* AlVO4 (C2221): DFT (r2SCAN) crystal density 1.93 g/cm^3, E_coh 6.09 eV per atom
* LiBaSb (P-6m2): r2SCAN+rVV10, averaged at 300 K direction-averaged hole mass 0.32 m_0